We ran r2SCAN on a Zn atom (bonded to 4 O; 3.48 Å from the defect) at interstitial H (charge -1; as a hydroxyl; nearest metals Zn at 2.6 Å, Zn at 2.6 Å, In at 2.6 Å, In at 2.6 Å and Ga at 2.7 Å) in amorphous In-Ga-Zn-O (In:Ga:Zn = 5:1:3) (remark: not checked against measurements; a learned potential made the glass; metals trap two of the electrons, and in HSE06 such forms are almost never as stable as charge +1; includes a lasting rearrangement of the glass; without the cell's charged background, about 0.2 eV higher per unit of positive charge; with the core hole its sign may differ) and found that its initial-state chemical shift of the Zn 1s binding energy from its mean in the defect-free film is 0.19 eV and its Zn 1s binding energy shift in the initial-state approximation, relative to the same atom without the defect is -0.01 eV.
We ran r²SCAN+rVV10 on rescaled r²SCAN geometries on P_{i} migration in tantalum heminitride [P-31m] (at the energy minimum P displaces one N atom and sits on its lattice site) (remark: not checked against measurements; the lowest interstitial has a host atom off its site, which may take a high barrier to reach; in the undisturbed crystal it would dissolve less, bind to vacancies more strongly and perhaps move faster; reaching this path from the most stable site may cost more) and found that its migration barrier for 3D diffusion without ZPE correction is 3.34 eV and its activation energy for three-dimensional migration including r2SCAN zero-point energy is 3.33 eV.
When Mo on W's site next to interstitial H in 2H-WS2 [P63/mmc] (2H polytype, at the measured lattice, charge -1, atom: S with 1 H at 1.45 Å, 2 W at 2.42 to 2.43 Å and 1 Mo at 2.73 Å, 1.4 Å from the defect) is calculated with PBEsol ΔSCF on r²SCAN geometries (remark: such values missed their lab check, which had only other elements), the S 2p core-level shift relative to the perfect crystal is -0.18 eV.
When PFO* → PO* + F* on Co(0001) is calculated with r²SCAN+rVV10//rev-vdW-DF2 (remark: not checked against measurements), the reaction energy at infinite separation of the adsorbed species is -0.16 eV.
When a surface W atom (bonded to 10 W, and to Cl of the adsorbate; level with the adsorbate-free surface's top heavy atom; one of 4 alike) beside intact adsorbed Si2Cl6 on bare W(110) (coverage 0.88 per nm²) is calculated with PBEsol ΔSCF on r²SCAN+rVV10 geometries (remark: its lab check passed, but had no case like this; at best metastable, as a reacted form is lower), the BE(W 4f7/2) relative to the Fermi edge with single-line experimental calibration is 31.24 eV and the binding energy offset of the tungsten 4f7/2 photoemission peak from the substrate's own peak is -0.15 eV.
We ran r2SCAN on an O atom (bonded to 2 In and 2 Zn; 2.84 Å from the defect) at interstitial H (charge -1; as H on metal; nearest metals Zn at 1.7 Å, Zn at 1.7 Å, Zn at 2.6 Å, In at 2.6 Å and In at 3.3 Å) in amorphous In-Zn oxide (In:Zn = 1:5) (remark: such values missed their lab check; a learned potential made the glass; usually not the lowest form at this charge) and found that its ¹⁷O C_Q is -2.41 MHz and its η (EFG) is 0.63.
We ran r²SCAN+rVV10 on antipolar o-ZrO2 (Pbca) doped with 12.5 cat.% Gd and with F on 6.25% of the anion sites (fully relaxed Zr28Gd4O60F4 supercell, one special quasi-random structure) and found that its average Bader charge of Gd is 2.22 e, its average Bader charge of Zr is 2.69 e, its average Bader charge of O is -1.35 e and its average Bader charge of F is -0.82 e.
When C on Si's site next to interstitial H in alpha-quartz SiO2 [P3221] (net spin 0 μB at charge +1 and 1 μB at charge 0, in a metastable form at charge 0) is calculated with DD-r²SCAN (remark: one charge is never the lowest (negative U); such values missed their lab check), the E(q = +1, R_eq of q = 0) − E(q = +1, R_eq of q = +1) is 2.98 eV and the E(q = 0, R_eq of q = +1) − E(q = 0, R_eq of q = 0) is 2.21 eV.
When the reaction NiCp2* → Ni(cyclo[CCHCHCHCH])(Cp)* + H* on Ni/Si-terminated NiSi(111) precovered with 5.2 CH3 per nm² (1.54 nm² cell) is calculated with harmonic transition-state theory on RPBE//rev-vdW-DF2 (remark: the barrier may be too high, as the path starts above the reactants' lowest state; the layer rearranges into a higher form than its reference, and a lower one may exist; may be too fast, as any rise to the separated fragments isn't counted; the reactant is unbound in this method, so this means little), the log10 of the rate constant of the forward reaction in s⁻¹ at 200 °C is -0.9, the log10 of the rate constant of the forward reaction in s⁻¹ at 300 °C is 1.5 and the log10 of the rate constant of the forward reaction in s⁻¹ at 400 °C is 3.3.
When the aqueous equilibrium [As(C2H4NO2)(OH)5]⁻ ⇌ [AsO3(C2H4NO2)]²⁻ + 2 H2O + H⁺ (ligand, in any protonation state: glycinate) is calculated with ωB97M-V/SMD//B3LYP-D4 with 12 explicit outer waters (remark: this method missed its lab check; the method's mean absolute error on like measurements is 1.6 log units), the dissociation constant (pKa, 25 °C) is 9.2 and the standard Gibbs free energy of reaction at 25 °C is 52.3 kJ mol⁻¹.
We ran PBEsol on HSE06 geometries on zirconium-site yttrium adjacent to oxygen-site carbon in monoclinic zirconium(IV) oxide [P21/c] (charge +2, spin 1/2, on the O site with 3 Zr at a mean 2.09 Å, about C1 symmetry, nucleus: Zr with 6 O at 2.04 to 2.32 Å and 1 C at 2.54 Å, 2.54 Å from the atom with the most spin) and found that its net spin within the atom's Voronoi cell is 0.067 electrons.
We ran LAK on r²SCAN geometries on an O atom (bonded to 3 Ga; 2.89 Å from the defect) at an O vacancy (charge +2; the missing O was bonded to 2 Ga and 1 Zn; nearest metals Zn at 2.4 Å, Ga at 2.5 Å, Ga at 2.8 Å, Ga at 2.9 Å and Zn at 3.3 Å) in amorphous Ga-Zn oxide (Ga:Zn = 2:1) (remark: such values missed their lab check; a learned potential made the glass) and found that its ¹⁷O C_Q is 4.37 MHz.
We ran r2SCAN on InN [P63mc] (wurtzite structure, in shear on (0001) along [2-1-10], other stresses relaxed) and found that its minimum phonon frequency over q-points commensurate with a small supercell at a shear strain of 24.5% (excluding acoustic modes at Γ, imaginary given as negative) is 1.37 THz.
When a supported Mn_6 cluster on bare RuO2(110) (lowest-energy structure found, unreacted with the surface) is calculated with PBEsol (remark: the same calculation in r2SCAN+rVV10 missed its lab check; a larger cell may hold a lower, longer shape; rests on an intact structure that is metastable against reacting with the surface; the slab's magnetism may be an artefact), the E_b/n relative to isolated adatoms (positive = attractive) is 0.21 eV, the E_(N−1) + E_1 − E_N (adsorbed clusters and isolated adatom) is 0.43 eV, the average energy per atom needed to remove all atoms of the cluster from the surface to vacuum as free atoms is 4.18 eV, the dissociation energy into adsorbed 4-atom and 2-atom clusters is 0.46 eV and the dissociation energy into adsorbed 3-atom and 3-atom clusters is 0.53 eV.
We ran DD-r²SCAN on aluminum-site silver in alpha-aluminum(III) oxide [R-3c] (overall spin moment 1 μB when the defect charge is +1, 2 μB when it is 0) (remark: such values missed their lab check) and found that its E(q = +1, R_eq of q = 0) − E(q = +1, R_eq of q = +1) is 1.10 eV, its Huang-Rhys parameter for charge state +1, from the relaxed geometry of charge state 0 is 16, its ħΩ (charge +1, +1/0 configuration coordinate) is 59 meV, its E(q = 0, R_eq of q = +1) − E(q = 0, R_eq of q = 0) is 1.26 eV, its Huang-Rhys parameter for charge state 0, from the relaxed geometry of charge state +1 is 18 and its ħΩ (charge 0, +1/0 configuration coordinate) is 61 meV.
When an F atom (bonded to Zn of the surface; accepting an H bond from O) of reacted NF3 (split into NO (with O from the slab, on O) and 3 × F (on Zn)) on hydroxylated (0001) surface of wurtzite ZnO with 5.6 bridging OH groups per nm² (adsorbed at an areal density of 0.92/nm²) is calculated with PBEsol ΔSCF on r²SCAN+rVV10 geometries (remark: its lab check passed, but had no case like this; the slab has an unscreened polarization field; the slab's own field lowers the top's lines by roughly 0.2 eV against the substrate's; other products may be lower), the F 1s binding energy (referenced to the vacuum level of the adsorbate-free surface, calibrated to one measured line) is 686.98 eV.